formula; case; functional; remark; result
hydroxylated m-HfO2(-111) termination (per nm²: 2.3 terminal OH, 2.3 μ-OH, 2.3 H2O); "O atom (bonded to C; accepting an H bond from O; one of 5 alike) of intact adsorbed Mo(CO)6, surface coverage 0.76 nm⁻²"; r2SCAN+rVV10; -; "length of the O–C bond 1.14 Å; H···A contact length of the accepted hydrogen bond (D = O) 2.24 Å; height h above the top non-H atom of the adsorbate-free slab 2.0 Å"
distorted, bare (100) slab of cubic TaN; "O atom (bonded to C, and to Ta of the surface; one of 4 alike) of intact adsorbed dicobalt hexacarbonyl tert-butylacetylene, surface coverage 0.65 nm⁻²"; r2SCAN+rVV10; "the thin slab distorts; the surface is metastable, as it has a lower form; a lower magnetic state wasn't used; partly dissociated, with a bond stretched by over 18%"; "length of the O–C bond 1.25 Å; O–Ta bond length to the surface 2.13 Å; height h above the top non-H atom of the adsorbate-free slab 1.5 Å"